Computed values

Compound	Space group	Method	Imaginary part of the interband dielectric function at 3 eV	Imaginary part of the interband dielectric function at 5 eV
Fe2RhCu	I4/mmm	r²SCAN	15	6.9
ZrCuGeAs	P4/nmm	r²SCAN	20	9.9